We ran r2SCAN on AgZn2GaSe4 (space group I-42m) and found that its density is 5.45 g/cm^3, its decomposition energy (negative if stable) is 9 meV atom⁻¹ and its cohesive energy per atom is 3.03 eV atom⁻¹. We ran r2SCAN+rVV10 on a (100)-oriented surface of La3MgO (lanthanum magnesium oxide) (space group Pm-3m, No. 221) and found that its E_surf is 1.0 J m-2. When CaHf15O31 (calcium hafnium oxide) (space group P1, No. 1) is calculated with r2SCAN, the density is 9.88 g/cm^3, the decomposition energy (negative if stable) is 75 meV atom⁻¹ and the cohesive energy per atom is 7.66 eV atom⁻¹. When a rhombohedral KNbO3(10-10) slab (space group R3m, No. 160) is calculated with r2SCAN, the E_surf is 0.9 J m-2. We ran PBEsol on a (21-31)-oriented surface of ThRu3Si2 (thorium ruthenium silicide) (space group P6/mmm, No. 191) and found that its E_surf is 2.1 J m-2. We ran the study of adsorption in HSE06+D4 (starting from r2SCAN's structures) on the (010) surface of BaYCuTe3 (space group Cmcm) (slab: large) (remark: at this coverage) and found that its ΔE_ads of H (HSE06-D4) is 0.95 eV. When a Zr4BN2(010) slab (space group Cmmm, No. 65) is calculated with r2SCAN, the E_surf is 1.9 J m-2. We ran r2SCAN on BaBi2O4 (space group C2/m) and found that its mean atomic volume is 22 Å3/atom. When α-Y2TiO5 is calculated with r2SCAN, the equilibrium crystal shape (ECS) elongation is 1.11, the flatness of the crystal's equilibrium form is 1.248, the proportion of the equilibrium particle surface occupied by the dominant facet type is 52 %, the area-averaged γ of the equilibrium crystal shape (ECS) is 1.06 J m-2, the E_f of a 5 nm nanoparticle is -3.619 eV atom⁻¹ and the sphericity of the Wulff shape is 0.86. We ran the study of a defect (r2SCAN, against HSE06's band edges) on O in an interstitial position (O_i) in Ca4GeN4 (space group P21/c, No. 14) and found that its defect formation energy E_f (E_F at midgap, most favorable chemical potentials) is 3.11 eV and its interstitial E_f at E_F = E_g/2 (elemental chemical potential) is -2.33 eV. When a (10-14)-oriented surface of CaZrN2 (calcium zirconium nitride) (space group R-3m, No. 166) is calculated with G₀W₀@r2SCAN, with the vacuum from r2SCAN, the E_vac − E_CBM (G0W0, most stable face) is 2.62 eV and the G₀W₀ ionization energy (IE) of the lowest-energy facet is 4.11 eV. We ran r2SCAN on Sr2LaTa3O11 (strontium lanthanum tantalum oxide) (space group Immm, No. 71) and found that its rigidity modulus is 73 GPa and its elastic modulus (E) is 185 GPa.